Calculations on C$_{12}$H$_{16}$CoN$_2$O$_8$ (space group Imm2) with r²SCAN+rVV10 yield a theoretical density of 1.84 g cm⁻³.
Calculations on Sr2BiSbO6 (space group Pn-3) with r²SCAN yield a theoretical density of 6.71 g cm⁻³.
With r²SCAN, we obtain for EuPd$_2$Sn$_2$ (space group P4/nmm) a theoretical density of 8.82 g cm⁻³.
Calculations on Ca$_8$Pt$_2$Rh (space group Cm) with r²SCAN yield a theoretical density of 4.14 g cm⁻³.
Calculations on Au$_2$Ni (space group I4/mmm) with r²SCAN yield a theoretical density of 16.4 g cm⁻³.
Calculations on MnBr$_2$·2H$_2$O (space group C2/m) with r²SCAN+U+rVV10 yield a theoretical density of 3.22 g cm⁻³. In experiments on it, the density is 3.102 g/cm³ (single crystal, 298 K, X-ray density, X-ray Weissenberg).
With r²SCAN, we obtain for CSi$_3$Y$_5$ (space group P6$_3$/mcm) a theoretical density of 4.49 g cm⁻³.
With r²SCAN, we obtain for CeSn$_3$ (space group Pm$\bar{3}$m) a theoretical density of 7.75 g cm⁻³.